## hydroxylated (101) face of α-cristobalite SiO2 with 4.9 OH nm⁻² present as single silanols, band of the Si-O stretch of OH bonded to Si (mixed with the motion of the slab's own bonds; the lower in wavenumber of 2 such; one mode per cell) at the reacting site before the step O-HfCl3* + H2O2 → O-HfCl2(OOH)* + HCl (earlier: HfCl4 binds at O-H and loses Cl as HCl), 1.6 nm² cell
DFT (PBEsol) results
mean length of the stretching bonds: 1.643 Å